Calculated properties

r2SCAN run on tetragonal Ta4N3 (tantalum nitride) in I4/mmm, No. 139, diffusion of interstitial C, via a kick-out step in which C replaces a lattice N atom (remark: not checked against measurements; a lower path may have been missed) finished: Em in the (001) plane (w/o ZPE) = 4.25 eV, (001) in-plane migration barrier with zero-point correction = 4.23 eV
ωB97M-V//r²SCAN+rVV10 run on MnCl2(10-14) surface, reaction Mn* + 2 Cl* + 2 HCOOH(g) → Mn vacancy + Mn(HCOO)2(g) + 2 HCl(g) at a top Mn atom (originally bonded to 5 Cl), surface area of 1.58 nm² per cell (remark: r2SCAN+rVV10 missed its lab check on which materials etch) finished: net reaction energy per atom removed = 3.38 eV